First-principles data

We ran DFT-PBEsol on Ba,Ta co-doped antipolar orthorhombic Pbca HfO2 with 6.25% Ba and 12.5% Ta on the cation sites (0 GPa, Hf26Ta4Ba2O64 quasirandom supercell, single configuration) (remark: not checked against measurements) and found that its shortest cell edge in the pseudocubic setting is 5.026 angstrom, its length of the middle pseudocubic axis is 5.080 angstrom and its longest pseudocubic lattice constant is 5.251 angstrom.

When Ba-Mo co-doped Pbcn HfO2 (6.25 cat.% Ba, 6.25 cat.% Mo) (0 GPa, Hf28Ba2Mo2O64 quasirandom supercell, single configuration) is calculated with r2SCAN+rVV10 (remark: not checked against measurements), the shortest cell edge in the pseudocubic setting is 4.987 angstrom, the length of the middle pseudocubic axis is 5.170 angstrom and the longest pseudocubic lattice constant is 5.658 angstrom.

We ran r2SCAN+rVV10 on the polar Pca2₁ phase of HfO2 with 6.25 cat.% Sc and compensating vacancies on 1.56% of O sites (in-plane lattice fixed to the polar phase's (111) plane at +1% biaxial strain, most stable orientation of this phase, one Hf30Sc2O63 special quasirandom structure) (remark: not checked against measurements) and found that its shortest cell edge in the pseudocubic setting is 5.035 angstrom, its length of the middle pseudocubic axis is 5.079 angstrom and its longest pseudocubic lattice constant is 5.244 angstrom.

We ran DFT (LDA) on La-substituted Pbca HfO2 (antipolar orthorhombic), La/(all cations) = 12.5%, compensating O vacancy site fraction = 3.12% (in-plane lattice fixed to the polar phase's (111) plane at +2% biaxial strain, most stable orientation of this phase, one Hf28La4O62 special quasirandom structure) (remark: not checked against measurements) and found that its shortest cell edge in the pseudocubic setting is 5.066 angstrom, its length of the middle pseudocubic axis is 5.131 angstrom and its longest pseudocubic lattice constant is 5.242 angstrom.